Si(110), with one H on each top Si atom, one impact of a neutral 25 eV Ar atom, incident along the normal, on a line that passes 1.30 Å from H 1.2 Å above the top and 1.31 Å from Si at the top, slab at 0 K, depths below the host's highest atom, negative above it | r²SCAN molecular dynamics (remark: one trajectory, not a mean) | kinetic energy of the projectile (at 365.3 fs) 1.98 eV
isolated h-BN monolayer, one impact of a neutral 35 eV Ar atom, incident along the normal, aimed at a point 0.1 Å from the middle of the widest gap between the top atoms, on a line that passes 1.35 Å from N at the top and 1.38 Å from B at the top, slab at 0 K, depths below the host's highest atom, negative above it | r²SCAN molecular dynamics (remark: one trajectory, not a mean) | kinetic energy of the projectile (at 1 fs) 35.02 eV | kinetic energy of the projectile (at 6 fs) 34.67 eV | kinetic energy of the projectile (at 11.1 fs) 32.11 eV | kinetic energy of the projectile (at 16.6 fs) 22.02 eV | kinetic energy of the projectile (at 19.2 fs) 15.55 eV | kinetic energy of the projectile (at 26.3 fs) 4.26 eV
pristine Cu(111), one impact of a neutral 25 eV Cl atom, incident perpendicular to a 0 K slab, targeted 0.1 Å from the uppermost Cu atom, undeflected path passing 0.10 Å from a top Cu atom and 1.36 Å from one 2.1 Å below the top, depths positive below and negative above the uppermost host atom | r²SCAN molecular dynamics (remark: one trajectory, not a mean) | kinetic energy of the projectile (at 46.8 fs) 3.12 eV | kinetic energy of the projectile (at 64.2 fs) 2.41 eV | kinetic energy of the projectile (at 82.7 fs) 1.85 eV | kinetic energy of the projectile (at 103.6 fs) 1.46 eV | kinetic energy of the projectile (at 126.9 fs) 1.21 eV
pristine Si0.5Ge0.5(100) in the p(2×2) asymmetric-dimer configuration, one impact of a neutral 35 eV Ar atom, normal impact, 0.1 Å off the highest Si site, straight-line path 0.10 Å from an Si 0.9 Å beneath the top and 1.97 Å from an Ge 3.1 Å beneath the top, slab temperature 0 K, depth zero at the host's top atom, positive beneath and negative above it | r²SCAN molecular dynamics (remark: one trajectory, not a mean) | kinetic energy of the projectile (at 1 fs) 35.02 eV | kinetic energy of the projectile (at 6 fs) 34.93 eV | kinetic energy of the projectile (at 11 fs) 34.39 eV | kinetic energy of the projectile (at 16.1 fs) 32.15 eV | kinetic energy of the projectile (at 21.7 fs) 18.27 eV | kinetic energy of the projectile (at 23 fs) 11.98 eV
bare α-quartz SiO2(0001), closed by siloxane bridges, one impact of a neutral 25 eV Kr atom, incident along the normal, aimed at a point 0.1 Å from the highest Si atom, on a line that passes 1.57 Å from O at the top and 1.51 Å from O 0.1 Å below the top, slab at 0 K, depths below the host's highest atom, negative above it | r²SCAN molecular dynamics (remark: one trajectory, not a mean) | kinetic energy of the projectile (at 1.3 fs) 25.03 eV | kinetic energy of the projectile (at 9.8 fs) 24.84 eV | kinetic energy of the projectile (at 18.4 fs) 23.36 eV | kinetic energy of the projectile (at 29.1 fs) 14.90 eV | kinetic energy of the projectile (at 35 fs) 6.65 eV | kinetic energy of the projectile (at 64.9 fs) 0.35 eV
monolayer of WS2, one impact of a neutral 5 eV Cl atom, incident along the normal, on a line that passes 0.49 Å from S at the top and 1.42 Å from W 1.6 Å below the top, slab at 0 K, depths below the host's highest atom, negative above it | r²SCAN molecular dynamics (remark: one trajectory, not a mean) | kinetic energy of the projectile (at 95.9 fs) 1.84 eV | kinetic energy of the projectile (at 115 fs) 1.96 eV | kinetic energy of the projectile (at 135.1 fs) 1.68 eV